* PtSSe, sheet: HISS EA 4.3 eV
* Sn$_{2}$PtS$_{4}$Se$_{2}$, sheet: LDA (remark: doubtful) EA 5.1 eV
* Sr$_{4}$PbSe$_{5}$ (100) (I4/m, tetragonal), slab thickness = 4.9 Å: HISS+SOC EA 3.4 eV
* NaAg$_{2}$TlSe$_{2}$ (11-20) (P-3m1, trigonal), slab thickness = 4.5 Å: WC EA 3.0 eV
* Pb3Zn2S2Te3 (Cm), (010) surface, 8.2 Å film: HSE06 EA 3.7 eV
* BeZnS$_{2}$, (010) film, t$_{film}$ ≈ 7 Å, surface ∥ parent {110}_cubic: PBEsol EA 3.3 eV
* CuSnSbSe3 (P21/m), (110) surface, 10.7 Å film: SCAN+rVV10 EA 4.0 eV
* Hf$_{3}$S$_{2}$Se$_{3}$Te (Cm, monoclinic), sheet, layer number N = 1: rVV10 EA 5.0 eV